Computed values

PdAl2Cl8 (P21/c)
functional: r2SCAN+rVV10
calculated bandgap: 1.7 eV

Tl2PdF4 (C2/m)
functional: r2SCAN
ΔHf: -1.7 eV per atom

SrLaO2Br (Cmcm)
functional: r2SCAN+D3
ΔHf: -3.2 eV per atom

Cs3FeF5 (C2/c)
functional: r2SCAN+U
ΔHf: -2.7 eV per atom

IrZnGa (Fdd2)
functional: r2SCAN
current spin polarization P (majority minus minority): 0.0 %

SbSe7I (P-1)
functional: HSE06
calculated direct gap Eg^dir: 1.69 eV

Cs4Na2TlP3 (Fmm2)
functional: r2SCAN
mean atomic volume: 37 Å³ per atom

HfNiBe (P4/nmm)
functional: r2SCAN
volumetric mass density: 10.19 g/cm3
formation energy with respect to competing phases: 70 meV atom⁻¹
E_coh per atom: 5.30 eV per atom
D(EF): 0.52 per eV per atom

CaMn2PdO6 (Cmmm)
functional: r2SCAN+U
calculated direct gap Eg^dir: 0.48 eV

UCoB4 (Pbam)
functional: r2SCAN
net magnetization: 0.0 μ_B/atom

TlLaMnO4 (P4/nmm)
functional: r2SCAN+rVV10
calculated direct gap Eg^dir: 0.82 eV

Heusler Co2VSi, non-spin-polarized
functional: r2SCAN
ΔHf: -0.3 eV per atom